crystal, case, theory, remark, isotropic HFCC for ¹³C [MHz], ¹³C anisotropic hyperfine parameter b (A∥ = a + 2b) [MHz], local spin population from Voronoi analysis [electrons]
4H-SiC, "As_Si-H_i, 4H polytype, charge +1, spin 1/2, on the quasi-cubic site of Si, about Cs symmetry, nucleus: C with 3 Si at 1.89 to 1.90 Å and 1 As at 1.92 Å, 1.92 Å from the atom with the most spin", PBEsol on HSE06 geometries, this charge is never the stable one, 18.1, 7.32, 0.074